Within ωB97M-V//r2SCAN+rVV10 with a CCSD(T) cluster correction, the reaction GeH4(g) + Cl* → H* + GeH3Cl(g) (exchange with a surface group; the two bonds swap partners) at a surface Si atom on chlorine-covered silicon (001) 2×1 surface (2.36 nm² supercell) (remark: not checked against measurements) is found to have an adsorption energy before reaction (negative if bound) of -0.14 eV, a reaction energy (from the separated reactants to the separated products) of 0.24 eV, a reaction energy (from the separated reactants to the adsorbed products, before desorption) of 0.11 eV and a desorption energy of the gaseous product of 0.13 eV.
The reaction SiHCl3(g) → SiHCl2* + Cl* (dissociative adsorption) at the two atoms of one dimer (bare Si and bare Si) on hydrogen-covered Si(001)-(2×1) surface, apart from the reaction site, with one gallium atom directly underneath that site (2.36 nm² supercell) was studied in HSE06-D3(BJ)//r2SCAN+rVV10 (remark: not checked against measurements), where its adsorption energy before reaction (negative if bound) equals -0.55 eV and its reaction energy (from the separated reactants to the product) equals -1.83 eV.
Within RPBE//r2SCAN+rVV10, the reaction WF6 → WF5* + F* (dissociative adsorption) on Ru(0001), with a quarter layer of O in hcp hollows (2×2) (1.01 nm² cell) (remark: not checked against measurements) is found to have an adsorption energy before reaction (negative if bound) of 0.54 eV, a reaction energy (from the separated reactants to the product) of 0.34 eV and a reaction energy (from the separated reactants to the product, at the best site found) of 0.16 eV.
The reaction O-WCl4* + SiH4 → O-WHCl3* + SiH3Cl (ligand swap with a co-reactant; following O-H* + WCl5 → O-WCl4* + HCl; the grafted W is bonded to one O and one OH of the surface) on α-cristobalite SiO2(101) with 4.9 single silanols per nm² (1.63 nm² cell) was studied in r2SCAN+rVV10 (remark: not checked against measurements), where its adsorption energy before reaction (negative if bound) equals -0.30 eV, its reaction energy (from the separated reactants to the separated products) equals 0.30 eV, its reaction energy (from the separated reactants to the separated products, at the best site found) equals 0.22 eV, its reaction energy (from the separated reactants to the adsorbed products, before desorption) equals -0.10 eV and its desorption energy of the gaseous product equals 0.41 eV.
The ligand transfer O* + BBr3 → O-BBr2* + Br*, which hands Br to a top Al atom (originally bonded to 3 O) on clean (0001)-oriented α-Al₂O₃ slab (1.37 nm² supercell) was studied in rev-vdW-DF2//r2SCAN+rVV10 (remark: not checked against measurements), where its adsorption energy before reaction (negative if bound) equals -2.29 eV and its reaction energy (from the separated reactants to the product) equals -3.14 eV.
The reaction Si2H6(g) → Si2H5* + H* (dissociative adsorption) at the two atoms of one dimer (bare Ge and bare Ge) on clean Ge(3 ML)/Si(001)-(2×1) (2.36 nm² supercell) was studied in HSE06-D3(BJ)//r2SCAN+rVV10 (remark: not checked against measurements), where its adsorption energy before reaction (negative if bound) equals -0.74 eV and its reaction energy (from the separated reactants to the product) equals -1.93 eV.
The reaction B(CH3)3(g) → B(CH3)2* + CH3* (dissociative adsorption) at two neighbouring top atoms (bare Si and bare Si) on otherwise H-covered 4H-SiC(0001) (0.98 nm² cell) was studied in r2SCAN+rVV10 (remark: not checked against measurements; its electronic state is in doubt), where its adsorption energy before reaction (negative if bound) equals -0.71 eV and its reaction energy (from the separated reactants to the product) equals -2.59 eV.
The reaction B2H6(g) → BH3* + BH3(g) (dissociative adsorption) at the two atoms of one dimer (bare Ge and bare Ge) on (001)-(2×1) surface of Si₀.₇₅Ge₀.₂₅ strained to silicon (−1.0%), hydrogen-terminated away from the reaction site (2.36 nm² supercell) was studied in HSE06-D3(BJ)//r2SCAN+rVV10 (remark: not checked against measurements; one random arrangement of the alloy), where its adsorption energy before reaction (negative if bound) equals -0.37 eV and its reaction energy (from the separated reactants to the separated products) equals 0.55 eV.
The reaction SiMe3(NMe2) → SiMe3* + NMe2* (dissociative adsorption) on bare wurtzite ZnO(10-10) (1.34 nm² cell) was studied in r2SCAN+rVV10 (remark: not checked against measurements), where its adsorption energy before reaction (negative if bound) equals -1.67 eV and its reaction energy (from the separated reactants to the product, at the best site found) equals -1.72 eV.
The reaction Mg(C5H5)2(g) + H* → MgC5H5* + C5H6(g) (exchange with a surface group; the molecule's C atom bonds to the surface group's H atom, and the rest of the molecule stays on the surface) at a surface Ga atom on GaN(0001):H (0.75 ML H coverage, 1.05 nm² surface cell) was studied in r2SCAN+rVV10 (remark: not checked against measurements; other bonds change too), where its adsorption energy before reaction (negative if bound) equals -1.06 eV, its reaction energy (from the separated reactants to the separated products) equals 1.02 eV, its reaction energy (from the separated reactants to the adsorbed products, before desorption) equals 0.22 eV and its desorption energy of the gaseous product equals 0.80 eV.
The reaction In(CH3)3(g) → In(CH3)2* + CH3* (dissociative adsorption; In(CH3)2 goes to the N atom and CH3 to the In atom) at two bonded surface atoms (bare In and bare N) on clean (101̄0) face of InN (1.61 nm² supercell) was studied in r2SCAN+rVV10 (remark: not checked against measurements), where its adsorption energy before reaction (negative if bound) equals -2.04 eV and its reaction energy (from the separated reactants to the product) equals -2.60 eV.
The etch step CH3F(g) → CH3 (on 1 O) + F (on 1 Zr) (CH3F breaking its C-F bond) on adsorbate-free m-ZrO₂(1̄11) (1.33 nm² supercell) was studied in ωB97M-V//r2SCAN+rVV10 (remark: not checked against measurements), where its adsorption energy before reaction (negative if bound) equals -0.76 eV and its reaction energy (from the separated reactants to the product) equals -2.01 eV.